{"compound": "freestanding (010)-oriented HfO2 thin film 6 cation layers thick, cut from the ferroelectric orthorhombic Pca2_1 phase", "system": "polar axis along [001], (1×2) surface cell, no adsorbates", "method": "r²SCAN+rVV10", "remark": "not checked against measurements", "bond length averaged over cation layer 1 as counted from each of the two surfaces [Å]": 2.075, "bond length averaged over cation layer 2 as counted from each of the two surfaces [Å]": 2.128, "bond length averaged over cation layer 3 as counted from each of the two surfaces [Å]": 2.135}
{"compound": "free-standing (100) film of 6 cation layers cut from body-centred tetragonal (P42/mnm) AlN", "system": "orientation given in the axes of a 5.3 × 5.3 × 3.1 Å cell, both faces clean", "method": "r²SCAN+rVV10", "remark": "not checked against measurements", "bond length averaged over cation layer 1 as counted from each of the two surfaces [Å]": 1.831, "bond length averaged over cation layer 2 as counted from each of the two surfaces [Å]": 1.874, "bond length averaged over cation layer 3 as counted from each of the two surfaces [Å]": 1.881}
{"compound": "free-standing rock-salt (Fm-3m) MgO(110) slab with 3 cation layers", "system": "clean slab", "method": "r²SCAN+rVV10", "remark": "not checked against measurements", "bond length averaged over cation layer 1 as counted from each of the two surfaces [Å]": 2.057, "bond length averaged over cation layer 2 as counted from each of the two surfaces [Å]": 2.074}
{"compound": "a free-standing (011) film of 4 cation layers cut from monoclinic (P21/c) Hf0.5Zr0.5O2", "system": "Hf and Zr in alternate planes, bare", "method": "r²SCAN+rVV10", "remark": "not checked against measurements", "bond length averaged over cation layer 1 as counted from each of the two surfaces [Å]": 2.068, "bond length averaged over cation layer 2 as counted from each of the two surfaces [Å]": 2.123}
{"compound": "free-standing slab model of the anatase (I41/amd) TiO2 (101) surface containing 4 cation layers", "system": "under -2% biaxial strain, clean surfaces", "method": "r²SCAN+rVV10", "remark": "not checked against measurements", "bond length averaged over cation layer 1 as counted from each of the two surfaces [Å]": 1.905, "bond length averaged over cation layer 2 as counted from each of the two surfaces [Å]": 1.927}
{"compound": "unsupported 8-cation-layer ZrO2 (112) slab cleaved from the tetragonal P42/nmc phase", "system": "orientation given for a 3.6 × 3.6 × 5.2 Å bulk cell, top and bottom each with 1 × (O exchanged for 2 Cl) per 37 Å²", "method": "r²SCAN+rVV10", "remark": "not checked against measurements; it may have no barrier to the lower form; only metastable", "bond length averaged over cation layer 1 as counted from each of the two surfaces [Å]": 2.177, "bond length averaged over cation layer 2 as counted from each of the two surfaces [Å]": 2.133, "bond length averaged over cation layer 3 as counted from each of the two surfaces [Å]": 2.159, "bond length averaged over cation layer 4 as counted from each of the two surfaces [Å]": 2.149}
{"compound": "free-standing β-Ga2O3 (010) slab (C2/m phase) with 10 cation layers", "system": "reference cell for hkl: 12.2 × 3.0 × 5.8 Å, adsorbate loading per face: 4 H2O per 69 Å²", "method": "r²SCAN+rVV10", "remark": "not checked against measurements", "bond length averaged over cation layer 1 as counted from each of the two surfaces [Å]": 1.884, "bond length averaged over cation layer 2 as counted from each of the two surfaces [Å]": 1.930, "bond length averaged over cation layer 3 as counted from each of the two surfaces [Å]": 1.928, "bond length averaged over cation layer 4 as counted from each of the two surfaces [Å]": 1.931, "bond length averaged over cation layer 5 as counted from each of the two surfaces [Å]": 1.929}
{"compound": "(10-10) slab in vacuum with 6 cation layers cleaved from bulk wurtzite GaN (space group P6_3mc)", "system": "under -2% biaxial strain, clean surfaces", "method": "r²SCAN+rVV10", "remark": "not checked against measurements", "bond length averaged over cation layer 1 as counted from each of the two surfaces [Å]": 1.890, "bond length averaged over cation layer 2 as counted from each of the two surfaces [Å]": 1.932, "bond length averaged over cation layer 3 as counted from each of the two surfaces [Å]": 1.931}